We ran RPBE at r2SCAN's lattice on F on N's site next to Li on Ga's site in wurtzite GaN [P63mc] (charge 0, Cs symmetry, local vibrational mode: the 2nd highest of 6, mostly of atoms other than the defect's Li and F) (remark: may lie within the host's longitudinal optical band) and found that its vibrational wavenumber in the harmonic approximation using a cell with 72 sites and a single k point is 743 1/cm. We ran r2SCAN with HSE06 band edges on a substitutional Pt impurity at the B site in cubic BAs [F-43m, cubic] and found that its most positive stable charge is 1 e and its lowest stable charge state q is -1 e.